formula & space group & system & method & remark & result \\
\hline
zinc-blende GeSi & - & Re_Ge center, ordered host, defect in charge state -1 & PBEsol (partly with r²SCAN force constants) + T-matrix & not checked against measurements; the real, disordered material conducts heat much less well & lowest resonant phonon-scattering frequency (sharp or broad, from the scattering phase shifts) 2.2 THz \\
amorphous In-Ga-Zn oxide (In:Ga:Zn = 2:1:1) & - & O atom (bonded to 2 In, 1 Ga and 1 Zn; 2.84 Å from the defect) at an O vacancy holding one H (charge +1; as H on metal; the missing O was bonded to 1 In, 2 Ga and 1 Zn; nearest metals Ga at 1.8 Å, Zn at 1.8 Å, In at 2.2 Å, Ga at 2.9 Å and In at 3.7 Å) & HSE06 on r²SCAN geometries & such values missed their lab check; a learned potential made the glass & quadrupole coupling C_Q of ¹⁷O 2.27 MHz \\
bare rutile TiO2(110) & - & ordered monolayer of the phosphonic acid C11H26NO3P (R-PO(OH)2 → RPO3H* + H*, R = 11-aminoundecyl, H* on a surface anion), 2.61 molecules per nm², 1 per cell & BEEF-vdW on rev-vdW-DF2 geometries & not checked against measurements; sensitive to the slab's thickness & reaction energy per molecule (from the uncoated surface and the gas, negative if favourable) -2.71 eV \\
zinc-blende GaAs & F-43m & As on Ga's site next to Te on As's site, in its lowest form at each charge & DD-r²SCAN & - & relaxation volume (charge 0) 19.0 Å³; slope of the formation energy with tensile biaxial strain in the (001) plane (charge 0) -102 meV/%; slope of the formation energy with tensile strain under uniaxial stress along [110] (charge 0, minimum over orientations) -52 meV/%; slope of the formation energy with tensile strain under uniaxial stress along [110] (charge 0, maximum over orientations) -48 meV/% \\
β-Si3N4(0001) with 6.0 NH2 and 6.0 NH per nm² & - & band of the wag of NH2 bonded to Hf and N (mixed with the N-N stretch of NH2 bonded to Hf and N; one mode per cell) at the reacting site after the step N-HfCl3* + N2H4 → N-HfCl2(NHNH2)* + HCl (earlier: HfCl4 binds at N-H and loses Cl as HCl), 1.5 nm² cell & r²SCAN+rVV10 & not checked against measurements; the product may have lower forms & infrared intensity (per cell, field normal to the surface) 15 km/mol \\
α-cristobalite SiO₂(101) at a hydroxyl coverage of 4.9 nm⁻² (one OH per silanol Si) & - & reaction O-H* + In(NMe2)3 → O-In(NMe2)2* + HNMe2 (first ligand exchange), computational cell spanning 1.63 nm^2 & HSE06-D3(BJ)//r²SCAN+rVV10 & not checked against measurements & reaction energy (from the separated reactants to the separated products, at the best site found) -2.01 eV \\
amorphous Ga-Zn oxide (Ga:Zn = 5:1) & - & Ga atom (bonded to 4 O; 2.79 Å from the defect) at an O vacancy (charge +2; the missing O was bonded to 3 Ga; nearest metals Ga at 1.9 Å, Ga at 2.6 Å, Ga at 2.8 Å, Ga at 3.0 Å and Ga at 3.0 Å) & LAK on r²SCAN geometries & such values missed their lab check; a learned potential made the glass; includes a lasting rearrangement of the glass & quadrupole coupling C_Q of ⁷¹Ga 17.9 MHz \\
Si(OEt)4 adsorbed on hydroxylated β-Ga2O3(010), with 5.8 terminal OH and 5.8 bridging OH per nm² & - & non-dissociative adsorption, θ = 0.73 nm⁻² & HSE06-D3//r²SCAN+rVV10 & not checked against measurements & adsorption energy (negative if bound) -1.07 eV \\
V_O near the Al₂O₃/InAs(001) interface (In-terminated InAs) & - & 1.1 Å into the amorphous Al2O3 from interface 2, the lower cation-terminated (001) face of InAs against Al2O3, at a site bonded to 2 Al + 1 In & HISS & one site in one model; one charge is only metastable; not converged with the cell's size; a lower structure may be missing; the same calculation in HSE06 missed its lab check & transition level above valence band of InAs (+2/+1) 1.22 eV; transition level above valence band of InAs (+2/0) 0.92 eV \\
amorphous indium gallium zinc oxide with an atomic ratio of In:Ga:Zn = 3:2:1 & - & In atom (bonded to 6 O at 2.13 to 2.32 Å), defect-free, melt-quenched sample 8 & r2SCAN & such values missed their lab check, which had only other elements; a learned potential made the glass & quadrupole coupling C_Q of ¹¹⁵In 192 MHz; field-gradient asymmetry η 0.39 \\
an extra Ni atom in amorphous Ta3N5 & - & charge 0, mean over cells' lowest sites & r2SCAN & a learned potential made the glass; charge or spin leaves the guest in some cells; an electronic state is unsure & Bader charge of Ni 0.57 e; net spin moment 0.0 μB \\
bilayer of GaSe-type GaInS2 (S-Ga-In-S from the bottom) on ZrS2 sliding from AbC AbbA to AbC BccB stacking & - & stacking order: bottom → top, anions: uppercase, in-plane lattices: strained to match & r²SCAN+rVV10 & not checked against measurements; the shear stress is rough & peak interlayer shear stress (out of AbC AbbA stacking) 389 MPa \\